formula, case, method, remark, result
isolated slab with 6 metal-atom layers built from bulk antipolar Pbca HfO₂ in the (001) orientation, "indexed on a 10.0 × 5.2 × 5.0 Å cell, with 2 HF taken up on each face per 52 Å² cell", one-shot HSE06 on r²SCAN+rVV10 orbitals and geometries, not checked against measurements, "surface energy γ (mean of both faces, relative to the crystal and free HF at 0 K) 0.28 J m-2; ΔE vs. bulk m-phase (P21/c) and free HF at 0 K 134.2 meV per cation; parent bulk phase energy with the monoclinic (P21/c) bulk set to zero 56.9 meV per cation; E_ads per HF on the clean slab (negative if exothermic) -2.384 eV"
a free-standing (100) film of 4 cation layers cut from polar orthorhombic (Pca21) ZrO2, "polar axis c, with 2 × (O replaced by 2 F) on each face per 26 Å² cell", HSE06 on r²SCAN+rVV10 geometries, not checked against measurements, "surface energy γ (mean of both faces, relative to the crystal and free HF and H2O at 0 K) -1.10 J m-2; E_rel w.r.t. bulk monoclinic P21/c, HF(g) and H₂O(g) at 0 K -381.0 meV per cation; parent bulk phase energy with the monoclinic (P21/c) bulk set to zero 62.7 meV per cation; total-energy change per oxygen atom of the bare film replaced by 2 F, with uptake of HF and release of H₂O (exothermic if negative) -2.295 eV; magnitude of the vacuum-level offset between the two faces 0.00 eV; IE shift vs. bare film (from bulk Ev, avg. of both faces) 1.61 eV"
unsupported (110) nanosheet comprising 8 cationic layers of m-Hf₀.₅Zr₀.₅O₂ (P21/c), "Hf and Zr in alternate planes, 2×1 cell, bare", LDA on r²SCAN+rVV10 geometries, not checked against measurements, surface energy γ (mean of both faces) 1.64 J m-2; E − E(bulk monoclinic P21/c) 488.7 meV per cation; parent bulk phase energy with the monoclinic (P21/c) bulk set to zero 0.3 meV per cation; magnitude of the vacuum-level offset between the two faces 0.02 eV